Calculated properties

Crystal  Symmetry  Case  measured  Theory  Remark  Result
purple plague (AuAl₂)  Fm-3m  -  band gap 0 eV (a metal, no gap)  MN12-SX  -  theoretical band gap 0.0 eV
LiGaO₂  I-42d  -  -  r²SCAN  without LO-TO splitting  highest zone-center phonon frequency 708 cm-1
ZrNi₂Cu₃  P6/mmm  -  -  r²SCAN  -  density of states within about 0.2 eV of the Fermi level 0.532 states/eV per atom; Drude plasma energy (mean over directions) 4.243 eV; Drude plasma energy (in the basal plane) 3.422 eV; Drude plasma energy (along c) 5.531 eV; resistivity times mean free path, ρλ (mean over directions) 12.96 10⁻¹⁶ Ω m²; resistivity times mean free path, ρλ (in the basal plane) 18.52 10⁻¹⁶ Ω m²
Mg₂Cd₂Se₂TeS  P1  -  -  GGA-PBEsol  -  volume 28 Å³/atom
Na₂SiS₃  Cmc2₁  on the lattice of Ag2SiS3  -  HSE  -  theoretical smallest direct gap 4.273 eV
NbPt  P4/mmm  -  -  r²SCAN  without LO-TO splitting  highest zone-center phonon frequency 190 cm-1
NaIn2SbTe2  I-4m2  -  -  GGA-PBEsol  -  lowest optical phonon at the zone centre (negative if imaginary) 26.96 cm⁻¹
Sr₂SH₂  P-3m1  -  -  HSE  doubtful: two programs disagree under PBEsol  theoretical band gap 2.8 eV
D022 MoNi3  I4/mmm  -  -  r²SCAN  -  formation energy 0.0 eV/atom
MgZr₃N  Pmmm  -3.6% biaxial strain in the (100) plane  -  HISS  -  volume 18 Å³/atom
Hf₃Zn₂Ga  P4/mmm  -  -  GGA-PBEsol  -  lowest optical phonon at the zone centre (negative if imaginary) 71.64 cm⁻¹; resistivity from phonons at 300 K (in the basal plane) 26.82 μΩ cm; resistivity from phonons at 300 K (along c) 53.60 μΩ cm; electron-phonon coupling constant λ 0.462; electrons' mean free path at 300 K 4.546 nm
AlGeP  P3m1  -  -  PET-OMat-S (machine-learned potential)  without LO-TO splitting  highest zone-center phonon frequency 425 cm-1